Calculated properties

Q: What does r²SCAN give for La2Pt2Sb (C2/c)?
A: The theoretical density is 10.81 g/cc, the energy relative to competing phases is 112 meV atom⁻¹, the atomisation energy per atom is 5.56 eV atom⁻¹ and the D(EF) is 0.85 per eV per atom.